{"compound": "diffusion of the pair of substitutional Cl and a vacancy on Co sites along the coincidence interface of Si-terminated CoSi2(111) with β-Si3N4(0001)", "system": "4:1 heterointerface supercell, azimuthal angle 0°, misfit strain of -1.2% and -1.2% accommodated in Si3N4", "method": "RPBE", "remark": "the same calculation in r2SCAN missed its lab check; an idealized interface; depends on the coverage, as the cell is narrow", "energy change on moving the defect from bulk CoSi2 to the boundary (negative if energetically favourable) [eV]": -1.24}
{"compound": "diffusion of the interstitial C along the Σ3 (112)[1-10] symmetric tilt grain boundary in fluorite CoSi2", "method": "DFT-r2SCAN", "remark": "not checked against measurements; some host atoms leave their sites in the lowest form; the defect's lowest form includes an antisite, and might come apart", "energy change on moving the defect from bulk CoSi2 to the boundary (negative if energetically favourable) [eV]": -0.71}
{"compound": "diffusion of the Co self-interstitial along the coincidence interface of Si-terminated CoSi2(111) with bcc Ta(110)", "system": "coincidence lattice with 5:8 surface cells, θ = 24.7°, ε(Ta) = 0.5%, -1.5%", "method": "RPBE", "remark": "the same calculation in r2SCAN missed its lab check; an idealized interface", "energy change on moving the defect from bulk CoSi2 to the boundary (negative if energetically favourable) [eV]": 0.14}
{"compound": "diffusion of the interstitial H along the coincidence interface of Si-terminated CoSi2(111) with Ti(0001)", "system": "matched at 7:12 surface cells, rotated by 10.9°, Ti strained by -2.2% and -2.2%", "method": "DFT-PBEsol", "remark": "the same calculation in r2SCAN missed its lab check; an idealized interface; the defect probably lies lower away from the interface; not relaxed in its magnetic state; the interface was relaxed in a higher electronic state", "energy change on moving the defect from bulk CoSi2 to the boundary (negative if energetically favourable) [eV]": -1.38}